Relaxed structures from a DFT study of the reaction SiCl3* → SiCl2* + Cl* (decomposition of an adsorbed fragment; the group's Cl moves to a surface Ge atom that is bonded to its site, and its Si atom bonds to a surface Ge atom that is bonded to its site) at neighbouring atoms of two dimers in one row (Ge-SiCl3 and Ge-Cl) on otherwise clean Ge(001)-2×1

They can include metastable forms and reference structures, such as a clean host or a free molecule. Learned potentials proposed many of the starting structures, and made any amorphous part.

A slab (Cl4Ge112H32Si), relaxed in r2SCAN+rVV10 with the first 64 atoms held:
149
Lattice="16.001 0 0 0 16.001 0 0 0 25" pbc="T T F"
H 2 0.829 6
H 6 0.829 6
H 10.001 0.829 6
H 14.001 0.829 6
H 2 3.171 6
H 6 3.171 6
H 10.001 3.171 6
H 14.001 3.171 6
H 2 4.829 6
H 6 4.829 6
H 10.001 4.829 6
H 14.001 4.829 6
H 2 7.171 6
H 6 7.171 6
H 10.001 7.171 6
H 14.001 7.171 6
H 2 8.83 6
H 6 8.83 6
H 10.001 8.83 6
H 14.001 8.83 6
H 2 11.172 6
H 6 11.172 6
H 10.001 11.172 6
H 14.001 11.172 6
H 2 12.83 6
H 6 12.83 6
H 10.001 12.83 6
H 14.001 12.83 6
H 2 15.172 6
H 6 15.172 6
H 10.001 15.172 6
H 14.001 15.172 6
Ge 2 2 7
Ge 6 2 7
Ge 10.001 2 7
Ge 14.001 2 7
Ge 2 6 7
Ge 6 6 7
Ge 10.001 6 7
Ge 14.001 6 7
Ge 2 10.001 7
Ge 6 10.001 7
Ge 10.001 10.001 7
Ge 14.001 10.001 7
Ge 2 14.001 7
Ge 6 14.001 7
Ge 10.001 14.001 7
Ge 14.001 14.001 7
Ge 0 2 8.414
Ge 4 2 8.414
Ge 8.001 2 8.414
Ge 12.001 2 8.414
Ge 0 6 8.414
Ge 4 6 8.414
Ge 8.001 6 8.414
Ge 12.001 6 8.414
Ge 0 10.001 8.414
Ge 4 10.001 8.414
Ge 8.001 10.001 8.414
Ge 12.001 10.001 8.414
Ge 0 14.001 8.414
Ge 4 14.001 8.414
Ge 8.001 14.001 8.414
Ge 12.001 14.001 8.414
Ge 4.028 0.001 9.835
Ge 7.955 0.009 9.849
Ge 12.005 0.009 9.838
Ge 4.046 3.991 9.811
Ge 7.96 3.996 9.805
Ge 12.068 3.986 9.801
Ge 15.997 3.995 9.815
Ge 4.01 8.009 9.816
Ge 7.955 8.003 9.823
Ge 12.042 8.014 9.802
Ge 15.956 8.006 9.816
Ge 4.064 11.997 9.834
Ge 7.985 12.003 9.837
Ge 12.033 11.994 9.848
Ge 15.977 12 9.834
Ge 15.946 15.998 9.821
Ge 2.028 3.999 11.149
Ge 10.022 3.976 11.078
Ge 1.975 8.004 11.15
Ge 10.015 8.077 11.112
Ge 1.973 15.992 11.146
Ge 9.984 0.015 11.215
Ge 2.028 11.998 11.15
Ge 10.001 11.996 11.201
Ge 6.001 3.976 11.308
Ge 14.032 3.987 11.299
Ge 5.968 8.025 11.305
Ge 13.991 8.03 11.308
Ge 14.012 11.99 11.342
Ge 13.973 15.97 11.32
Ge 6.032 11.997 11.352
Ge 5.986 15.996 11.362
Ge 10.067 6.008 12.34
Ge 1.986 1.994 12.53
Ge 2.017 6.001 12.535
Ge 1.989 10 12.547
Ge 1.994 13.998 12.545
Ge 9.897 2.081 12.596
Ge 9.968 9.989 12.605
Ge 9.957 14.007 12.596
Ge 5.946 6.003 12.698
Ge 14.08 5.999 12.712
Ge 5.986 2.007 12.828
Ge 14.033 1.985 12.754
Ge 5.999 9.986 12.825
Ge 13.965 9.996 12.821
Ge 6.007 13.993 12.827
Ge 13.976 13.989 12.81
Ge 8.135 6.011 13.765
Ge 11.966 6.027 13.947
Ge 0.083 1.848 14.137
Ge 11.945 1.907 14.107
Ge 3.883 2.12 14.132
Ge 3.923 5.868 14.135
Ge 0.104 6.128 14.125
Ge 0.068 9.856 14.137
Ge 3.904 10.129 14.142
Ge 11.86 10.13 14.15
Ge 3.908 13.856 14.145
Ge 0.075 14.109 14.131
Ge 8.073 9.973 14.211
Ge 11.904 13.761 14.178
Ge 8.089 14.053 14.177
Ge 8.041 1.919 14.251
Ge 0.973 3.987 14.901
Ge 11.045 4.003 14.892
Ge 3.015 7.997 14.924
Ge 0.978 11.981 14.924
Ge 10.878 15.847 14.934
Ge 3 15.983 14.924
Ge 11.241 7.988 15.215
Ge 8.59 4.17 15.33
Ge 8.742 7.797 15.334
Ge 8.86 12.012 15.386
Ge 3.357 3.994 15.743
Ge 0.615 7.99 15.759
Ge 3.369 11.992 15.767
Ge 0.606 15.976 15.752
Ge 8.533 15.97 15.78
Ge 11.406 11.941 15.86
Si 8.181 6.023 16.926
Cl 6.125 6.035 17.185
Cl 12.078 7.804 17.233
Cl 7.848 12.035 17.343
Cl 9.043 5.947 18.783

A slab (Cl4Ge112H32Si), relaxed in r2SCAN+rVV10 with the first 64 atoms held:
149
Lattice="16.001 0 0 0 16.001 0 0 0 25" pbc="T T F"
H 2 0.829 6
H 6 0.829 6
H 10.001 0.829 6
H 14.001 0.829 6
H 2 3.171 6
H 6 3.171 6
H 10.001 3.171 6
H 14.001 3.171 6
H 2 4.829 6
H 6 4.829 6
H 10.001 4.829 6
H 14.001 4.829 6
H 2 7.171 6
H 6 7.171 6
H 10.001 7.171 6
H 14.001 7.171 6
H 2 8.83 6
H 6 8.83 6
H 10.001 8.83 6
H 14.001 8.83 6
H 2 11.172 6
H 6 11.172 6
H 10.001 11.172 6
H 14.001 11.172 6
H 2 12.83 6
H 6 12.83 6
H 10.001 12.83 6
H 14.001 12.83 6
H 2 15.172 6
H 6 15.172 6
H 10.001 15.172 6
H 14.001 15.172 6
Ge 2 2 7
Ge 6 2 7
Ge 10.001 2 7
Ge 14.001 2 7
Ge 2 6 7
Ge 6 6 7
Ge 10.001 6 7
Ge 14.001 6 7
Ge 2 10.001 7
Ge 6 10.001 7
Ge 10.001 10.001 7
Ge 14.001 10.001 7
Ge 2 14.001 7
Ge 6 14.001 7
Ge 10.001 14.001 7
Ge 14.001 14.001 7
Ge 0 2 8.414
Ge 4 2 8.414
Ge 8.001 2 8.414
Ge 12.001 2 8.414
Ge 0 6 8.414
Ge 4 6 8.414
Ge 8.001 6 8.414
Ge 12.001 6 8.414
Ge 0 10.001 8.414
Ge 4 10.001 8.414
Ge 8.001 10.001 8.414
Ge 12.001 10.001 8.414
Ge 0 14.001 8.414
Ge 4 14.001 8.414
Ge 8.001 14.001 8.414
Ge 12.001 14.001 8.414
Ge 4.017 0.004 9.821
Ge 12.025 -0.001 9.817
Ge 15.949 0.002 9.82
Ge 4.063 4 9.824
Ge 7.985 3.998 9.825
Ge 12.05 4.001 9.828
Ge 15.988 3.999 9.827
Ge 4.017 7.997 9.824
Ge 7.958 8.006 9.841
Ge 12.023 8.005 9.829
Ge 15.947 7.997 9.823
Ge 4.049 12.001 9.818
Ge 7.965 12.001 9.813
Ge 12.044 11.999 9.818
Ge 15.987 12.002 9.819
Ge 7.953 15.997 9.833
Ge 1.974 0.005 11.146
Ge 10.002 0.019 11.15
Ge 2.035 4.002 11.147
Ge 1.973 7.994 11.149
Ge 2.024 12.002 11.148
Ge 10.003 11.983 11.13
Ge 10.02 4.015 11.159
Ge 10.002 7.983 11.185
Ge 5.97 0.021 11.324
Ge 13.98 0.018 11.315
Ge 6.027 3.993 11.328
Ge 14.025 3.989 11.321
Ge 5.976 7.984 11.33
Ge 13.98 7.971 11.329
Ge 6.011 12.012 11.32
Ge 14.017 12.005 11.306
Ge 2.002 2.002 12.54
Ge 9.97 2.005 12.544
Ge 2.002 5.998 12.547
Ge 1.996 10 12.531
Ge 1.996 14.004 12.534
Ge 9.939 13.982 12.497
Ge 10.014 6.007 12.571
Ge 9.958 10.015 12.559
Ge 14.044 10.006 12.747
Ge 6.016 2.006 12.81
Ge 13.984 1.998 12.799
Ge 6.01 5.986 12.795
Ge 13.979 5.968 12.799
Ge 5.955 9.998 12.76
Ge 5.972 14.022 12.767
Ge 14.033 14.008 12.754
Ge 0.08 1.874 14.125
Ge 8.113 1.925 14.131
Ge 3.919 2.137 14.134
Ge 11.897 2.195 14.139
Ge 11.883 5.803 14.143
Ge 3.924 5.857 14.14
Ge 8.115 5.96 14.122
Ge 0.073 6.116 14.123
Ge 0.092 9.866 14.131
Ge 8.029 9.944 14.104
Ge 11.953 9.937 14.067
Ge 3.896 10.128 14.132
Ge 3.905 13.878 14.128
Ge 11.928 14.049 14.067
Ge 0.089 14.137 14.134
Ge 8.062 14.188 14.066
Ge 3.011 0.01 14.917
Ge 10.885 0.112 14.903
Ge 0.988 3.997 14.92
Ge 3.014 7.985 14.917
Ge 0.984 12.002 14.911
Ge 11.067 11.992 15.023
Ge 8.535 12.073 15.2
Ge 8.859 3.946 15.344
Ge 11.765 7.909 15.373
Ge 8.269 7.969 15.516
Ge 0.616 0.009 15.747
Ge 8.522 0.014 15.733
Ge 0.61 7.986 15.742
Ge 3.376 12.006 15.749
Ge 3.381 3.994 15.763
Ge 11.403 3.99 15.847
Si 10.1 8.079 17.004
Cl 7.741 3.908 17.246
Cl 7.844 12.206 17.265
Cl 10.23 9.828 18.061
Cl 10.114 6.509 18.306

A slab (Cl4Ge112H34Si), relaxed in r2SCAN+rVV10 with the first 64 atoms held:
151
Lattice="16.001 0 0 0 16.001 0 0 0 25" pbc="T T F"
H 2 0.829 6
H 6 0.829 6
H 10.001 0.829 6
H 14.001 0.829 6
H 2 3.171 6
H 6 3.171 6
H 10.001 3.171 6
H 14.001 3.171 6
H 2 4.829 6
H 6 4.829 6
H 10.001 4.829 6
H 14.001 4.829 6
H 2 7.171 6
H 6 7.171 6
H 10.001 7.171 6
H 14.001 7.171 6
H 2 8.83 6
H 6 8.83 6
H 10.001 8.83 6
H 14.001 8.83 6
H 2 11.172 6
H 6 11.172 6
H 10.001 11.172 6
H 14.001 11.172 6
H 2 12.83 6
H 6 12.83 6
H 10.001 12.83 6
H 14.001 12.83 6
H 2 15.172 6
H 6 15.172 6
H 10.001 15.172 6
H 14.001 15.172 6
Ge 2 2 7
Ge 6 2 7
Ge 10.001 2 7
Ge 14.001 2 7
Ge 2 6 7
Ge 6 6 7
Ge 10.001 6 7
Ge 14.001 6 7
Ge 2 10.001 7
Ge 6 10.001 7
Ge 10.001 10.001 7
Ge 14.001 10.001 7
Ge 2 14.001 7
Ge 6 14.001 7
Ge 10.001 14.001 7
Ge 14.001 14.001 7
Ge 0 2 8.414
Ge 4 2 8.414
Ge 8.001 2 8.414
Ge 12.001 2 8.414
Ge 0 6 8.414
Ge 4 6 8.414
Ge 8.001 6 8.414
Ge 12.001 6 8.414
Ge 0 10.001 8.414
Ge 4 10.001 8.414
Ge 8.001 10.001 8.414
Ge 12.001 10.001 8.414
Ge 0 14.001 8.414
Ge 4 14.001 8.414
Ge 8.001 14.001 8.414
Ge 12.001 14.001 8.414
Ge 4.024 0.004 9.837
Ge 7.944 0.003 9.836
Ge 11.996 0.007 9.835
Ge 15.943 0 9.82
Ge 4.054 3.992 9.816
Ge 7.979 3.995 9.815
Ge 12.07 3.986 9.805
Ge 15.994 3.998 9.823
Ge 4.012 8.007 9.818
Ge 7.954 8.005 9.818
Ge 12.042 8.015 9.801
Ge 15.958 8.004 9.816
Ge 4.061 11.998 9.834
Ge 7.976 12.001 9.83
Ge 12.026 11.994 9.843
Ge 15.977 12 9.833
Ge 10.037 3.966 11.103
Ge 10.009 8.042 11.103
Ge 1.97 15.999 11.147
Ge 9.96 0.023 11.189
Ge 2.033 3.999 11.15
Ge 1.977 7.999 11.151
Ge 2.024 12.002 11.152
Ge 9.991 11.983 11.191
Ge 6.014 3.978 11.313
Ge 14.028 3.996 11.314
Ge 5.972 8.012 11.305
Ge 13.994 8.013 11.306
Ge 14.004 11.993 11.336
Ge 13.968 15.998 11.315
Ge 5.985 0.012 11.36
Ge 6.03 12 11.353
Ge 10.107 6.004 12.36
Ge 1.987 1.996 12.537
Ge 2.021 5.999 12.542
Ge 1.992 10.001 12.541
Ge 1.996 14.002 12.543
Ge 9.953 14.009 12.546
Ge 9.922 2.036 12.588
Ge 9.958 9.968 12.577
Ge 5.976 6 12.714
Ge 14.054 6.007 12.746
Ge 6.01 2.017 12.845
Ge 14.01 1.995 12.777
Ge 5.986 9.979 12.814
Ge 13.996 9.991 12.8
Ge 5.999 14.007 12.816
Ge 14.008 14.006 12.783
Ge 8.177 5.995 13.77
Ge 11.935 6.034 13.98
Ge 0.077 1.858 14.139
Ge 11.903 2.031 14.095
Ge 3.894 2.126 14.134
Ge 3.936 5.86 14.137
Ge 0.102 6.123 14.127
Ge 0.082 9.857 14.141
Ge 11.873 9.981 14.095
Ge 3.898 10.124 14.141
Ge 3.907 13.865 14.145
Ge 11.901 13.967 14.097
Ge 0.083 14.122 14.139
Ge 8.094 14.128 14.147
Ge 8.066 9.913 14.188
Ge 8.082 1.971 14.264
Ge 0.977 3.989 14.912
Ge 3.022 7.984 14.924
Ge 0.98 11.989 14.924
Ge 3.002 15.995 14.927
Ge 10.888 0.004 14.989
Ge 11.196 4.084 15.246
Ge 8.768 7.781 15.345
Ge 11.26 7.95 15.319
Ge 8.712 12.024 15.304
Ge 8.688 4.198 15.358
Ge 11.221 11.978 15.362
Ge 8.527 0.001 15.808
Ge 3.362 3.993 15.751
Ge 0.625 7.984 15.756
Ge 3.371 11.995 15.762
Ge 0.608 15.993 15.757
H 11.816 7.891 16.748
H 11.75 12.009 16.804
Si 8.147 6.021 16.935
Cl 12.083 4.139 17.248
Cl 6.088 6.063 17.168
Cl 7.989 12.035 17.37
Cl 8.985 6.033 18.807

A slab (Cl4Ge112H32Si), relaxed in r2SCAN+rVV10 with the first 64 atoms held:
149
Lattice="16.001 0 0 0 16.001 0 0 0 25" pbc="T T F"
H 2 0.829 6
H 6 0.829 6
H 10.001 0.829 6
H 14.001 0.829 6
H 2 3.171 6
H 6 3.171 6
H 10.001 3.171 6
H 14.001 3.171 6
H 2 4.829 6
H 6 4.829 6
H 10.001 4.829 6
H 14.001 4.829 6
H 2 7.171 6
H 6 7.171 6
H 10.001 7.171 6
H 14.001 7.171 6
H 2 8.83 6
H 6 8.83 6
H 10.001 8.83 6
H 14.001 8.83 6
H 2 11.172 6
H 6 11.172 6
H 10.001 11.172 6
H 14.001 11.172 6
H 2 12.83 6
H 6 12.83 6
H 10.001 12.83 6
H 14.001 12.83 6
H 2 15.172 6
H 6 15.172 6
H 10.001 15.172 6
H 14.001 15.172 6
Ge 2 2 7
Ge 6 2 7
Ge 10.001 2 7
Ge 14.001 2 7
Ge 2 6 7
Ge 6 6 7
Ge 10.001 6 7
Ge 14.001 6 7
Ge 2 10.001 7
Ge 6 10.001 7
Ge 10.001 10.001 7
Ge 14.001 10.001 7
Ge 2 14.001 7
Ge 6 14.001 7
Ge 10.001 14.001 7
Ge 14.001 14.001 7
Ge 0 2 8.414
Ge 4 2 8.414
Ge 8.001 2 8.414
Ge 12.001 2 8.414
Ge 0 6 8.414
Ge 4 6 8.414
Ge 8.001 6 8.414
Ge 12.001 6 8.414
Ge 0 10.001 8.414
Ge 4 10.001 8.414
Ge 8.001 10.001 8.414
Ge 12.001 10.001 8.414
Ge 0 14.001 8.414
Ge 4 14.001 8.414
Ge 8.001 14.001 8.414
Ge 12.001 14.001 8.414
Ge 4.023 0.003 9.839
Ge 7.944 0.002 9.84
Ge 11.995 0.007 9.837
Ge 15.937 0 9.824
Ge 4.048 3.991 9.811
Ge 7.97 3.996 9.81
Ge 12.07 3.987 9.802
Ge 15.996 3.997 9.818
Ge 4.01 8.008 9.815
Ge 7.943 8.006 9.816
Ge 12.043 8.016 9.801
Ge 15.956 8.007 9.815
Ge 4.066 12 9.831
Ge 7.991 11.991 9.847
Ge 12.04 11.991 9.848
Ge 15.983 12.002 9.83
Ge 10.031 3.942 11.089
Ge 2.03 3.998 11.149
Ge 1.976 8.003 11.149
Ge 10.004 8.041 11.095
Ge 2.03 12.005 11.149
Ge 1.966 15.997 11.147
Ge 9.962 0.005 11.195
Ge 10.021 11.982 11.22
Ge 6.004 3.972 11.306
Ge 14.032 3.989 11.304
Ge 5.965 8.021 11.308
Ge 13.991 8.029 11.307
Ge 14.02 12.015 11.337
Ge 13.963 15.995 11.324
Ge 5.984 0.007 11.363
Ge 6.03 12.009 11.352
Ge 10.07 5.992 12.331
Ge 1.985 1.997 12.537
Ge 2.017 6.001 12.535
Ge 1.991 10.003 12.537
Ge 1.993 14.002 12.547
Ge 9.924 2.028 12.584
Ge 9.93 9.926 12.627
Ge 9.955 14.007 12.581
Ge 5.949 5.996 12.698
Ge 14.075 6.009 12.717
Ge 6.006 2.016 12.842
Ge 14.005 2 12.776
Ge 5.975 9.996 12.814
Ge 13.999 10.012 12.799
Ge 6.006 14.006 12.828
Ge 13.972 14.012 12.809
Ge 8.14 5.99 13.757
Ge 11.952 6.002 13.938
Ge 0.073 1.861 14.136
Ge 11.897 2.023 14.091
Ge 3.892 2.129 14.134
Ge 3.924 5.865 14.135
Ge 0.104 6.128 14.123
Ge 0.084 9.873 14.135
Ge 3.892 10.137 14.143
Ge 3.906 13.87 14.144
Ge 0.069 14.13 14.133
Ge 8.029 10.001 14.22
Ge 11.919 10.229 14.163
Ge 11.883 13.866 14.159
Ge 8.093 14.1 14.166
Ge 8.08 1.95 14.253
Ge 0.975 3.99 14.909
Ge 3.018 7.996 14.917
Ge 11.126 8.064 14.892
Ge 0.978 12.006 14.924
Ge 3 15.998 14.926
Ge 10.918 15.961 14.961
Ge 11.173 4.082 15.239
Ge 8.669 4.197 15.344
Ge 8.679 7.821 15.308
Ge 8.827 12.05 15.367
Ge 0.619 7.995 15.748
Ge 3.362 3.998 15.751
Ge 3.368 12.005 15.767
Ge 11.37 12.036 15.824
Ge 0.606 15.995 15.753
Ge 8.557 15.998 15.79
Si 8.182 6.027 16.917
Cl 12.066 4.171 17.237
Cl 6.126 6.098 17.17
Cl 7.854 12.046 17.343
Cl 9.041 6.069 18.776
